Crystal  System  Functional  Remark  Result
gaseous SiCl2(NEt2)  name: dichloro(diethylamido)silicon  G0W0@ωB97X-D3(BJ)//ωB97X-D3(BJ)  not checked against measurements  negative of the energy of occupied level 13 relative to vacuum, counted from the highest, degenerate levels grouped 13.8 eV; negative of the energy of occupied level 14 relative to vacuum, counted from the highest, degenerate levels grouped 13.9 eV; negative of the energy of occupied level 15 relative to vacuum, counted from the highest, degenerate levels grouped 14.7 eV; negative of the energy of occupied level 16 relative to vacuum, counted from the highest, degenerate levels grouped 15.2 eV; negative of the energy of occupied level 17 relative to vacuum, counted from the highest, degenerate levels grouped 15.9 eV; negative of the energy of occupied level 18 relative to vacuum, counted from the highest, degenerate levels grouped 16.2 eV
gaseous Ir(MeCp)(C4H6)  name: (butadiene)(methylcyclopentadienyl)iridium  G0W0@ωB97X-D3(BJ)//ωB97X-D3(BJ)  not checked against measurements  negative of the energy of occupied level 13 relative to vacuum, counted from the highest, degenerate levels grouped 15.0 eV; negative of the energy of occupied level 14 relative to vacuum, counted from the highest, degenerate levels grouped 16.5 eV; negative of the energy of occupied level 15 relative to vacuum, counted from the highest, degenerate levels grouped 17.2 eV; negative of the energy of occupied level 16 relative to vacuum, counted from the highest, degenerate levels grouped 17.8 eV; negative of the energy of occupied level 17 relative to vacuum, counted from the highest, degenerate levels grouped 18.2 eV; negative of the energy of occupied level 18 relative to vacuum, counted from the highest, degenerate levels grouped 20.2 eV
gaseous WF2Cl3  name: trichlorodifluorotungsten  G0W0@ωB97X-D3(BJ)//ωB97X-D3(BJ)  not checked against measurements  negative of the energy of occupied level 13 relative to vacuum, counted from the highest, degenerate levels grouped 16.7 eV; negative of the energy of occupied level 14 relative to vacuum, counted from the highest, degenerate levels grouped 17.3 eV; negative of the energy of occupied level 15 relative to vacuum, counted from the highest, degenerate levels grouped 17.7 eV; negative of the energy of occupied level 16 relative to vacuum, counted from the highest, degenerate levels grouped 18.5 eV; negative of the energy of occupied level 17 relative to vacuum, counted from the highest, degenerate levels grouped 24.8 eV; negative of the energy of occupied level 18 relative to vacuum, counted from the highest, degenerate levels grouped 25.3 eV
gaseous CH2OMe  name: methoxymethyl radical  G0W0@ωB97X-D3(BJ)//ωB97X-D3(BJ)  not checked against measurements  negative of the energy of occupied level 13 relative to vacuum, counted from the highest, degenerate levels grouped 32.8 eV
gaseous AsOI2  name: diiodooxoarsenic  G0W0@ωB97X-D3(BJ)//ωB97X-D3(BJ)  not checked against measurements  negative of the energy of occupied level 13 relative to vacuum, counted from the highest, degenerate levels grouped 13.7 eV; negative of the energy of occupied level 14 relative to vacuum, counted from the highest, degenerate levels grouped 13.8 eV; negative of the energy of occupied level 15 relative to vacuum, counted from the highest, degenerate levels grouped 18.0 eV; negative of the energy of occupied level 16 relative to vacuum, counted from the highest, degenerate levels grouped 18.5 eV; negative of the energy of occupied level 17 relative to vacuum, counted from the highest, degenerate levels grouped 21.7 eV; negative of the energy of occupied level 18 relative to vacuum, counted from the highest, degenerate levels grouped 22.6 eV
gaseous Rh(CO)(N2)  name: carbonyl(dinitrogen)rhodium  G0W0@ωB97X-D3(BJ)//ωB97X-D3(BJ)  not checked against measurements  negative of the energy of occupied level 13 relative to vacuum, counted from the highest, degenerate levels grouped 34.8 eV; negative of the energy of occupied level 14 relative to vacuum, counted from the highest, degenerate levels grouped 35.6 eV
gaseous Ru(EtCp)  name: (ethylcyclopentadienyl)ruthenium  G0W0@ωB97X-D3(BJ)//ωB97X-D3(BJ)  not checked against measurements  negative of the energy of occupied level 13 relative to vacuum, counted from the highest, degenerate levels grouped 13.2 eV; negative of the energy of occupied level 14 relative to vacuum, counted from the highest, degenerate levels grouped 13.8 eV; negative of the energy of occupied level 15 relative to vacuum, counted from the highest, degenerate levels grouped 14.5 eV; negative of the energy of occupied level 16 relative to vacuum, counted from the highest, degenerate levels grouped 15.2 eV; negative of the energy of occupied level 17 relative to vacuum, counted from the highest, degenerate levels grouped 16.5 eV; negative of the energy of occupied level 18 relative to vacuum, counted from the highest, degenerate levels grouped 17.3 eV
gaseous AsMe2Ph  name: dimethyl(phenyl)arsine  G0W0@ωB97X-D3(BJ)//ωB97X-D3(BJ)  -  negative of the energy of occupied level 13 relative to vacuum, counted from the highest, degenerate levels grouped 17.9 eV; negative of the energy of occupied level 14 relative to vacuum, counted from the highest, degenerate levels grouped 19.6 eV